At the r2SCAN on r2SCAN+rVV10 geometries level, substitutional Y on the Zr site with a paired O vacancy at the 180° domain boundary on the (100) plane in polar Pca2₁ ZrO$_{2}$ (defect complex of charge +1 at (0, 0, 0) and (0.25, -0.25, 0.25) in the paraelectric parent cell, 3-coordinated O site, one per 51 Å² of wall, tetragonal pattern unreversed, polar layers unshifted, oxygen staying within its cation tetrahedron as the wall advances) (remark: not checked against measurements; the defect changes its form as the wall passes; a layer can be half reversed, so the wall's places are only nominal; the wall slides freely from some places; the fixed cell favours places midway through a step; depends on the cell's width; uncorrected for its images' field, which can attract the wall) shows an overall activation energy for the domain wall to cross the defect, easier direction of 0.659 eV and a highest overall energy barrier for domain-wall motion past the defect in the harder direction of 0.728 eV.
At the LDA on r2SCAN+rVV10 geometries level, a vacancy of Al paired with O in place of N at the 180° domain wall on (21-30) in wurtzite AlN (an IDB* with a kink every 2½ cells, whose step moves those kinks, charge -2, defect at (0.333, 0.667, 0) and (0.333, 0.667, -0.5) of the non-polar parent's cell, one defect per 82 Å² of wall) (remark: not checked against measurements; the defect partly reverses its neighbours; a well on the path isn't counted; uncorrected for its images' field, which can attract the wall) shows an overall activation energy for the domain wall to cross the defect, easier direction of 1.388 eV and a highest overall energy barrier for domain-wall motion past the defect in the harder direction of 2.130 eV.
At the HSE06 on r2SCAN+rVV10 geometries level, Sr-doped 180° (010) domain wall (Sr on the Hf site) in the polar orthorhombic Pca2_1 phase of HfO$_{2}$ (defect of charge -2 at (0, 0, 0) in paraelectric parent coordinates, one per 53 Å² of wall, tetragonal pattern unreversed, polar layers unshifted, oxygen staying within its cation tetrahedron as the wall advances) (remark: not checked against measurements; the wall slides freely from some places; uncorrected for its images' field, which can attract the wall) shows an overall activation energy for the domain wall to cross the defect, easier direction of 0.437 eV and a highest overall energy barrier for domain-wall motion past the defect in the harder direction of 0.440 eV.
According to LDA on r2SCAN+rVV10 geometries, Sc in place of Al paired with Sc in place of Al at the 180° domain wall on (21-30) in wurtzite AlN (an IDB* with a kink every 2½ cells, whose step moves those kinks, charge 0, defect at (0.333, 0.667, 0) and (-0.333, 0.333, 0.5) of the non-polar parent's cell, one defect per 82 Å² of wall) (remark: not checked against measurements) has an overall activation energy for the domain wall to cross the defect, easier direction of 1.082 eV, a highest overall energy barrier for domain-wall motion past the defect in the harder direction of 1.082 eV and an activation energy for motion of an equal area of pristine domain wall of 0.976 eV.
According to r2SCAN on r2SCAN+rVV10 geometries, a proton bound to O at the head-to-tail 90° domain wall on (101) in tetragonal PbTiO3 (q = +1, defect site (0.5, 0, 0.5) in the nonpolar parent cell, 89 Å² of wall per defect) (remark: not checked against measurements; the periodic cell distorts the wall's potential step; uncorrected for its images' field, which can attract the wall; a lower bound) has an overall activation energy for the domain wall to cross the defect, easier direction of 0.160 eV and a highest overall energy barrier for domain-wall motion past the defect in the harder direction of 0.179 eV.
At the PBEsol on r2SCAN+rVV10 geometries level, the Gd_Hf defect at the head-to-tail 90° (011) domain wall in Pca21 HfO$_{2}$ ((a,c,b) twin with b and c interchanged, q = -1, defect site (0, 0, 0) in the nonpolar reference cell, 1 defect per 74 Å² of DW, DW migration with each O staying inside its cation tetrahedron) (remark: not checked against measurements; the periodic cell distorts the wall's potential step; the wall slides freely from some places; uncorrected for its images' field, which can attract the wall) shows an overall activation energy for the domain wall to cross the defect, easier direction of 0.262 eV and a highest overall energy barrier for domain-wall motion past the defect in the harder direction of 0.299 eV.
According to r2SCAN on r2SCAN+rVV10 geometries, V_O point defect at the 180° DW on (010) in o-Hf$_{0.5}$Zr$_{0.5}$O$_{2}$ (Pca2_1) (for a defect in the +1 charge state on the 3-fold oxygen site at (0.25, 0.75, 0.25) of the nonpolar parent cell, one per 53 Å² of wall, cation layers alternating along c, tetragonal distortion unreversed, polar layers in registry, wall advancing without O leaving its cation tetrahedron) (remark: not checked against measurements; the wall slides freely from some places; uncorrected for its images' field, which can attract the wall) has an overall activation energy for the domain wall to cross the defect, easier direction of 0.277 eV and a highest overall energy barrier for domain-wall motion past the defect in the harder direction of 0.315 eV.
At the LDA on r2SCAN+rVV10 geometries level, substitutional Y on the Hf site with a paired O vacancy at the 180° domain boundary on the (100) plane in polar Pca2₁ HfO$_{2}$ (with the tetragonal pattern reversed and the polar layers in register, charge +1, defect at (0, 0, 0) and (-0.25, -0.25, 0.25) of the non-polar parent's cell, 3-fold O site, one defect per 51 Å² of wall, wall moving with oxygen crossing the cation plane) (remark: not checked against measurements; the wall slides freely from some places; uncorrected for its images' field, which can attract the wall) shows an overall activation energy for the domain wall to cross the defect, easier direction of 1.220 eV and a highest overall energy barrier for domain-wall motion past the defect in the harder direction of 1.258 eV.
At the HSE06 on r2SCAN+rVV10 geometries level, Mg in place of Ga paired with Hf in place of Ga at the 180° domain wall on (10-10) in wurtzite GaN (the zigzag inversion boundary IDB*, charge 0, defect at (0.333, 0.667, 0) and (-0.333, 0.333, -0.5) of the non-polar parent's cell, one defect per 99 Å² of wall, wall moving held flat) (remark: not checked against measurements) shows an overall activation energy for the domain wall to cross the defect, easier direction of 3.530 eV, a highest overall energy barrier for domain-wall motion past the defect in the harder direction of 3.569 eV and an activation energy for motion of an equal area of pristine domain wall of 3.425 eV.
At the r2SCAN on r2SCAN+rVV10 geometries level, Al in place of Hf paired with a vacancy of O at the 180° domain wall on (100) in polar orthorhombic (Pca21) HfO2 (with the tetragonal pattern kept and the polar layers in register, charge +1, defect at (0, 0, 0) and (0.25, -0.25, 0.25) of the non-polar parent's cell, 3-fold O site, one defect per 51 Å² of wall, wall moving with oxygen staying in its cation tetrahedron) (remark: not checked against measurements; the wall slides freely from some places; the fixed cell favours places midway through a step; depends on the cell's width; a well on the path isn't counted; uncorrected for its images' field, which can attract the wall) shows an overall activation energy for the domain wall to cross the defect, easier direction of 0.539 eV and a highest overall energy barrier for domain-wall motion past the defect in the harder direction of 1.211 eV.
At the HSE06 on r2SCAN+rVV10 geometries level, the Si_Hf defect at the head-to-tail 90° (011) domain wall in Pca21 Hf$_{0.5}$Zr$_{0.5}$O$_{2}$ (a twin that exchanges b and c, by the operation (a,c,b), cations ordered in planes that alternate along a, charge 0, defect at (0, 0, 0) of the non-polar parent's cell, one defect per 75 Å² of wall, wall moving with oxygen staying in its cation tetrahedron) (remark: not checked against measurements; the wall slides freely from some places; only estimated from the clean wall's barrier) shows an overall activation energy for the domain wall to cross the defect, easier direction of 0.688 eV and a highest overall energy barrier for domain-wall motion past the defect in the harder direction of 0.689 eV.
At the PBEsol on r2SCAN+rVV10 geometries level, iron substituted for titanium at the head-to-tail 90° (101) domain boundary in tetragonal PbTiO$_{3}$ (q = -1, defect site (0.5, 0.5, 0.5) in the nonpolar parent cell, 89 Å² of wall per defect) (remark: not checked against measurements; the periodic cell distorts the wall's potential step; uncorrected for its images' field, which can attract the wall; a lower bound) shows an overall activation energy for the domain wall to cross the defect, easier direction of 0.086 eV and a highest overall energy barrier for domain-wall motion past the defect in the harder direction of 0.100 eV.
At the LDA on r2SCAN+rVV10 geometries level, V_O point defect at the 180° DW on (100) in o-ZrO$_{2}$ (Pca2_1) (with the tetragonal pattern reversed and the polar layers in register, charge 0, defect at (0.25, 0.75, 0.25) of the non-polar parent's cell, 3-fold O site, one defect per 51 Å² of wall, wall moving with oxygen crossing the cation plane) (remark: not checked against measurements; the wall slides freely from some places) shows an overall activation energy for the domain wall to cross the defect, easier direction of 0.445 eV and a highest overall energy barrier for domain-wall motion past the defect in the harder direction of 0.479 eV.
At the LDA on r2SCAN+rVV10 geometries level, the N_O defect at the head-to-tail 90° (011) domain wall in Pca21 HfO$_{2}$ (a twin that exchanges b and c, by the operation (a,c,b), charge -1, defect at (0.25, 0.75, 0.75) of the non-polar parent's cell, 3-fold O site, one defect per 74 Å² of wall, wall moving with oxygen staying in its cation tetrahedron) (remark: not checked against measurements; the periodic cell distorts the wall's potential step; the wall slides freely from some places; uncorrected for its images' field, which can attract the wall) shows an overall activation energy for the domain wall to cross the defect, easier direction of 0.230 eV and a highest overall energy barrier for domain-wall motion past the defect in the harder direction of 0.270 eV.
According to r2SCAN+rVV10, V_Ga–O_N at the 180° (21-30) DW in w-GaN (kinked IDB*, kink spacing 2½ cells, migrating by kink motion, charge state -2, defect at fractional coordinates (0.333, 0.667, 0) and (-0.333, 0.333, 0) of the nonpolar parent cell, one defect per 87 Å² of wall) (remark: not checked against measurements; uncorrected for its images' field, which can attract the wall) has an overall activation energy for the domain wall to cross the defect, easier direction of 1.791 eV and a highest overall energy barrier for domain-wall motion past the defect in the harder direction of 1.905 eV.
At the LDA on r2SCAN+rVV10 geometries level, La-doped 180° (100) domain wall (La on the Hf site) in the polar orthorhombic Pca2_1 phase of HfO$_{2}$ (defect of charge -1 at (0, 0, 0) in paraelectric parent coordinates, one per 51 Å² of wall, tetragonal pattern unreversed, polar layers unshifted, oxygen staying within its cation tetrahedron as the wall advances) (remark: not checked against measurements; the wall slides freely from some places; the fixed cell favours places midway through a step; depends on the cell's width; uncorrected for its images' field, which can attract the wall) shows an overall activation energy for the domain wall to cross the defect, easier direction of 0.481 eV and a highest overall energy barrier for domain-wall motion past the defect in the harder direction of 0.488 eV.